Computed values

When the complex formed by Hf incorporated on the Al sublattice and S incorporated on the N sublattice (Hf_Al–S_N) in wurtzite AlN (space group P63mc, hexagonal) (charge 0, spin 1, about C3v symmetry, nucleus: N with 3 Al at 1.84 to 1.86 Å and 1 Hf at 2.10 Å, 2.1 Å from the atom with the most spin, mean of 3 alike) is calculated with HSE06 hybrid DFT, the isotropic ¹⁴N hyperfine coupling a is -1.36 MHz, the axial ¹⁴N hyperfine coupling b (A∥ = a + 2b) is 1.15 MHz, the quadrupole coupling eQVzz/h of ¹⁴N is -0.96 MHz, the field-gradient asymmetry η is 0.31, the net spin on the atom (in its Voronoi cell) is 0.067 electrons and the net s spin on the atom (in its PAW sphere) is -0.001 electrons. When the complex formed by Al incorporated on the B sublattice and Be incorporated on the B sublattice (Al_B–Be_B) in h-BN (space group P63/mmc, hexagonal) (at the measured lattice, charge 0, spin 1/2, about C1 symmetry, nucleus: N with 2 B at 1.41 Å and 1 Be at 1.55 Å, 2.55 Å from the atom with the most spin) is calculated with DD-PBE0 on HSE06 geometries, the isotropic ¹⁴N hyperfine coupling a is 7.71 MHz, the axial ¹⁴N hyperfine coupling b (A∥ = a + 2b) is 3.35 MHz, the quadrupole coupling eQVzz/h of ¹⁴N is -1.74 MHz and the net spin on the atom (in its Voronoi cell) is 0.056 electrons. We ran DD-PBE0 on HSE06 geometries on the complex formed by antisite Si on the N sublattice and antisite Si on the N sublattice (Si_N–Si_N) in β-Si3N4 (space group P63/m, hexagonal) (charge +1, spin 1/2, on the N site with 3 Si at a mean 1.73 Å and the N site with 3 Si at a mean 1.73 Å, about C3 symmetry, nucleus: N with 3 Si at 1.78 Å, 5.29 Å from the atom with the most spin) (remark: this charge is never the stable one) and found that its isotropic ¹⁴N hyperfine coupling a is 8.16 MHz, its axial ¹⁴N hyperfine coupling b (A∥ = a + 2b) is 3.42 MHz, its quadrupole coupling eQVzz/h of ¹⁴N is -1.41 MHz and its net spin on the atom (in its Voronoi cell) is 0.064 electrons. When the complex formed by Cd incorporated on the Ga sublattice and Si incorporated on the Ga sublattice (Cd_Ga–Si_Ga) in hexagonal GaN (charge +1, spin 1/2, about C1 symmetry, nucleus: N with 3 Ga at 1.95 Å and 1 Cd at 2.27 Å, with the most spin) is calculated with HSE06 hybrid DFT, the isotropic ¹⁴N hyperfine coupling a is 21.4 MHz, the axial ¹⁴N hyperfine coupling b (A∥ = a + 2b) is 27.9 MHz, the quadrupole coupling eQVzz/h of ¹⁴N is 3.83 MHz, the field-gradient asymmetry η is 0.04, the net spin on the atom (in its Voronoi cell) is 0.578 electrons and the net s spin on the atom (in its PAW sphere) is 0.015 electrons.